Relaxed structures from a DFT study of the aqueous equilibrium [Bi(H3SiO4)(H2O)7]²⁺ ⇌ [Bi(H3SiO4)(OH)(H2O)5]⁺ + H2O + H⁺; ligand, in any protonation state: silicate

They can include metastable forms and fragments. Learned potentials proposed many of the starting structures.

A dissolved species (1 Bi, 12 H, 9 O and 1 Si atoms, charge +1, singlet), relaxed in B3LYP-D4 in a continuum of water:
23
pbc="F F F"
Bi 0.629 0.814 -0.415
O -1.563 0.72 -0.21
Si -2.5 -0.515 0.208
O -4.053 -0.123 0.561
O -1.97 -1.273 1.563
O -2.45 -1.546 -1.102
O 0.637 -0.657 1.137
O 0.136 2.507 1.362
O 2.809 1.72 0.965
O 0.083 -1.083 -1.995
O 2.82 -0.56 -1.081
H 0.934 2.572 1.916
H 2.58 -1.218 -1.754
H -0.983 -1.229 1.612
H 1.446 -1.194 1.109
H -0.854 -1.365 -1.842
H 3.366 0.967 1.221
H -2.852 -2.424 -1.027
H 0.127 -0.793 -2.921
H 3.484 0.005 -1.507
H -4.626 0.185 -0.157
H 3.38 2.269 0.404
H -0.58 2.221 1.953

A dissolved species (1 Bi, 10 H, 8 O and 1 Si atoms, charge +1, singlet), relaxed in B3LYP-D4 in a continuum of water:
20
pbc="F F F"
Bi 1.467 0.306 -0.038
O -1.628 -1.807 -0.766
Si -1.307 -1.465 0.833
O 0.292 -1.276 0.889
O -2.11 -0.117 1.311
O -1.892 -2.644 1.806
O -0.259 1.553 0.191
O 0.338 -0.463 -2.07
O 1.816 0.952 2.344
O 2.077 2.297 -1.696
H 1.297 2.666 -2.142
H 2.105 1.876 2.442
H -0.469 2.007 -0.642
H 0.911 -1.026 -2.618
H -1.633 0.682 0.975
H -1.67 -3.565 1.606
H 0.985 0.889 2.847
H -0.43 -1.029 -1.796
H 2.662 2.009 -2.416
H -2.551 -1.844 -1.061

A dissolved species (1 Bi, 14 H, 10 O and 1 Si atoms, charge +1, singlet), relaxed in B3LYP-D4 in a continuum of water:
26
pbc="F F F"
Bi 0.164 -0.427 0.791
O 0.394 -0.187 -1.385
Si 0.137 0.944 -2.474
O -1.496 1.211 -2.548
O 0.927 2.31 -1.972
O 0.724 0.621 -3.973
O -0.604 -2.653 -0.157
O 2.195 -1.111 0.662
O 0.892 1.968 0.733
O 0.989 0.359 3.261
O -2.317 0.857 0.1
O 0.066 -2.303 2.854
H -0.836 -2.61 3.036
H 2.524 -1.332 1.549
H 1.026 2.27 -0.198
H -1.305 -3.062 0.377
H -1.845 1.878 -3.159
H 0.746 -0.474 3.705
H -2.229 1.005 -0.866
H 0.833 3.14 -2.463
H -3.02 0.196 0.19
H 0.415 1.034 3.656
H 0.565 -3.109 2.645
H 0.294 -0.068 -4.5
H 1.748 2.076 1.179
H -0.988 -2.531 -1.041

A dissolved species (1 Bi, 16 H, 11 O and 1 Si atoms, charge +1, singlet), relaxed in B3LYP-D4 in a continuum of water:
29
pbc="F F F"
Bi 0.088 -0.16 0.477
O -2.109 1.261 -2.173
Si -0.643 0.851 -2.776
O 0.248 0.092 -1.665
O -0.802 -0.072 -4.136
O 0.029 2.256 -3.317
O 2.838 0.792 0.21
O -1.196 -2.206 -0.241
O -1.927 0.716 0.407
O -1 -1.786 2.626
O -0.187 0.795 3.217
O 1.784 -2.278 -0.082
O 0.568 2.301 0.418
H -1.048 -1.001 -4.018
H 0.856 2.197 -3.817
H 3.457 0.49 0.894
H 3.227 0.499 -0.628
H -1.627 -2.507 0.579
H -1.922 -1.976 -0.846
H -2.577 0.068 0.723
H -2.185 1.094 -1.187
H -0.353 -2.442 2.927
H -0.816 -0.986 3.161
H 0.622 1.008 3.707
H -0.783 1.545 3.37
H 2.361 -2.476 0.673
H 1.205 -3.053 -0.158
H 0.349 2.717 1.268
H 1.545 2.262 0.385

A dissolved species (1 Bi, 12 H, 9 O and 1 Si atoms, charge +1, singlet), relaxed in B3LYP-D4 in a continuum of water:
23
pbc="F F F"
Bi 0.639 0.811 -0.403
O -1.557 0.719 -0.205
Si -2.494 -0.515 0.215
O -4.048 -0.123 0.568
O -1.963 -1.272 1.571
O -2.445 -1.547 -1.094
O 0.645 -0.663 1.147
O 0.126 2.488 1.381
O 2.824 1.698 0.95
O 0.095 -1.095 -1.976
O 2.831 -0.558 -1.075
H 0.873 2.527 2.003
H 2.586 -1.231 -1.73
H -0.976 -1.228 1.618
H 1.441 -1.218 1.104
H -0.844 -1.371 -1.83
H 3.489 0.991 0.962
H -2.841 -2.428 -1.014
H 0.149 -0.814 -2.904
H 3.485 0.003 -1.523
H -4.622 0.177 -0.152
H 3.253 2.432 0.48
H -0.646 2.219 1.907

A dissolved species with 12 outer waters (1 Bi, 36 H, 21 O and 1 Si atoms, charge +1, singlet), relaxed in B3LYP-D4 in a continuum of water:
59
pbc="F F F"
Bi 0.856 0.193 -0.642
O -1.344 -0.22 -0.557
Si -2.104 -1.498 0.071
O -3.714 -1.242 0.262
O -1.556 -1.826 1.594
O -1.801 -2.75 -0.954
O 0.951 -1.236 0.943
O -0.094 1.923 0.783
O 2.911 1.294 0.657
O 0.412 -1.78 -2.303
O 3.27 -0.886 -1.347
H 0.576 2.394 1.343
H 3.229 -1.56 -2.066
H -0.564 -1.777 1.594
H 1.874 -1.374 1.238
H -0.341 -2.286 -1.915
H 3.354 0.529 1.086
H -2.052 -3.674 -0.694
H 0.025 -1.298 -3.085
H 3.751 -0.099 -1.69
H -4.219 -1.01 -0.565
H 2.604 1.89 1.384
H -0.727 1.517 1.436
O 2.747 -2.923 -3.1
H 1.82 -2.64 -2.909
H 2.865 -2.784 -4.052
O -4.327 0.889 1.991
H -4.58 1.643 1.437
H -4.192 0.145 1.36
O -1.67 0.812 2.708
H -1.584 -0.145 2.519
H -2.629 0.992 2.547
O -2.523 0.836 -2.692
H -2.066 0.524 -1.858
H -2.542 1.803 -2.64
O -0.685 -0.376 -4.33
H -0.069 0.277 -4.696
H -1.357 0.151 -3.831
O -2.512 -5.237 -0.197
H -1.769 -5.744 0.169
H -2.843 -5.783 -0.928
O -4.861 -0.502 -2.059
H -4.124 0.068 -2.386
H -5.615 0.096 -1.941
O 3.795 -1.248 1.271
H 4.598 -1.685 1.593
H 3.812 -1.304 0.285
O 2.13 5.627 2.796
H 1.539 6.148 2.23
H 3.022 5.914 2.542
O 4.232 1.678 -1.731
H 5.176 1.869 -1.621
H 3.848 1.736 -0.826
O 1.759 2.913 2.49
H 1.89 3.884 2.604
H 1.275 2.583 3.287
O 0.16 1.9 4.467
H 0.523 1.184 5.01
H -0.539 1.476 3.915

A dissolved species with 12 outer waters (1 Bi, 38 H, 22 O and 1 Si atoms, charge +1, singlet), relaxed in B3LYP-D4 in a continuum of water:
62
pbc="F F F"
Bi -0.472 -0.228 1.627
O -0.307 0.047 -0.532
Si -0.507 1.114 -1.684
O -2.12 1.42 -1.843
O 0.326 2.473 -1.235
O 0.045 0.583 -3.146
O -1.43 -2.247 0.406
O 1.645 -0.687 1.283
O 0.065 2.214 1.518
O 0.467 0.581 4.012
O -2.891 1.161 0.932
O -0.021 -2.246 3.271
H -0.903 -2.542 3.602
H 2.099 -0.897 2.114
H 0.252 2.49 0.593
H -1.768 -3.062 0.845
H -2.451 1.992 -2.59
H 0.863 -0.226 4.376
H -2.804 1.355 -0.023
H 0.422 3.231 -1.874
H -3.61 0.513 0.983
H 1.212 1.203 3.845
H 0.335 -3.022 2.781
H 0.872 0.034 -3.067
H 0.871 2.428 2.054
H -2.115 -1.928 -0.233
O -1.905 -4.634 1.692
H -2.291 -5.405 1.251
H -0.927 -4.772 1.697
O 2.212 2.529 3.155
H 2.312 3.353 3.655
H 3.037 2.436 2.606
O 2.255 -0.885 -2.497
H 2.604 -0.234 -1.848
H 1.901 -1.602 -1.929
O 0.517 4.416 -3.085
H 1.426 4.725 -3.217
H 0.306 3.88 -3.885
O -2.835 2.965 -3.916
H -3.543 2.586 -4.458
H -2.016 2.873 -4.458
O 2.805 1.019 -0.437
H 2.372 0.406 0.221
H 2.104 1.655 -0.676
O 4.31 2.274 1.473
H 3.841 1.825 0.723
H 5.002 1.653 1.747
O -0.315 2.596 -4.982
H -0.044 2.464 -5.903
H -0.081 1.771 -4.495
O 0.825 -4.42 1.72
H 1.522 -5.05 1.954
H 1.123 -3.963 0.897
O 1.283 -2.746 -0.451
H 1.557 -2.024 0.174
H 0.309 -2.641 -0.454
O -2.516 -3.222 3.968
H -3.218 -2.586 3.765
H -2.465 -3.806 3.177
O -3.265 -1.199 -1.37
H -2.952 -0.305 -1.624
H -3.326 -1.688 -2.204

A dissolved species with 12 outer waters (1 Bi, 40 H, 23 O and 1 Si atoms, charge +1, singlet), relaxed in B3LYP-D4 in a continuum of water:
65
pbc="F F F"
Bi -0.244 -0.172 -0.491
O 0.461 1.874 -1.12
Si 1.033 2.317 -2.567
O 1.77 3.772 -2.565
O -0.261 2.283 -3.593
O 2.193 1.255 -3.077
O -1.785 0.32 -2.5
O 0.988 -0.94 -2.209
O -0.279 -2.097 1.513
O -1.558 -2.454 -1.303
O 1.99 -0.424 0.412
O -0.311 1.199 1.923
O -3.024 0.458 0.022
H 1.317 4.519 -2.094
H -0.111 2.446 -4.561
H 1.861 0.325 -2.895
H -1.382 1.068 -3.008
H -2.551 0.691 -2.028
H 0.384 -1.277 -2.889
H -0.153 -2.928 1.002
H -1.206 -2.106 1.861
H -0.953 -3.19 -1.04
H -1.623 -2.488 -2.27
H 2.706 0.074 -0.068
H 2.062 -0.186 1.368
H 0.464 0.88 2.443
H -0.094 2.129 1.686
H -3.068 0.734 0.961
H -3.414 -0.447 0.031
O 0.266 -4.142 -0.249
H 0.263 -5.109 -0.201
H 1.119 -3.872 -0.686
O 3.917 0.917 -0.923
H 4.682 0.364 -1.145
H 3.459 1.082 -1.779
O 0.955 -2.266 3.903
H 0.562 -2.289 2.988
H 1.594 -2.995 3.932
O 2.408 -3.09 -1.498
H 1.92 -2.258 -1.764
H 3.065 -2.795 -0.85
O 0.46 5.639 -1.079
H 0.424 5.068 -0.276
H 0.997 6.405 -0.824
O -2.798 0.797 2.792
H -3.124 1.417 3.459
H -1.847 1.03 2.621
O 0.505 3.62 0.846
H 0.551 2.975 0.079
H 1.414 3.685 1.176
O -2.725 -1.959 2.748
H -2.806 -0.985 2.876
H -2.402 -2.315 3.61
O 1.925 0.141 3.086
H 2.588 0.597 3.625
H 1.706 -0.706 3.547
O -3.857 -2.209 0.191
H -3.072 -2.425 -0.363
H -3.532 -2.285 1.112
O -1.507 -2.919 5.041
H -0.59 -2.689 4.759
H -1.666 -2.391 5.838
O 0.227 2.75 -6.207
H -0.22 3.544 -6.539
H -0.075 2.036 -6.791
